Formula, Space group, Case, Functional, Result
LaYNi2Ge4, Amm2, -, r2SCAN, formation energy -0.77 eV/atom
LaCuZn4, P-6m2, -, r2SCAN, closest Cu–Zn contact distance 2.60 angstrom; shortest Zn–Zn distance 2.63 angstrom; closest La–Cu contact distance 3.08 angstrom
NpIBr6, C2/m, -, r²SCAN+rVV10, average Bader volume of Np 18.5 Å^3; average Bader volume of I 46.8 Å^3; average Bader volume of Br 37.5 Å^3
Zr2MnZn, P4/mmm, -, r2SCAN, width of the hyperbolic region 0.00 eV; interband ε2 averaged over 800–2500 nm 32
La5Cu2Sn, I4/mcm, 119Sn Mössbauer parameters, r2SCAN, isomer shift at Sn nuclei (CaSnO3 or SnO2 standard) 1.82 mm/s; QS(Sn) 0.60 mm/s; main component Vzz of the EFG tensor at Sn -7.19 ×10²¹ V/m²; asymmetry parameter of the electric field gradient at Sn 0.00
LaAg(SO4)2, P-3m1, -, r2SCAN, density of states effective mass for electrons 46 m₀; effective density of states in the conduction band at 300 K 7.8e+21 cm^-3; energy distance from the lowest conduction band to the next 0.00 eV; hole effective mass mh* 12 m₀; hole DOS effective mass 22 m₀; effective density of states in the valence band at 300 K 2.5e+21 cm^-3
Ba2Cr2Ti4O13, C2/m, -, r²SCAN+U, VB1–VB2 splitting in the spin channel of the VBM 0.00 eV
Cu2CdGeSe2S2, Fmm2, -, r2SCAN, hole eff. mass (a direction) 0.63 m₀; hole effective mass along the c axis 0.97 m₀; hole effective mass along b 1.6 m₀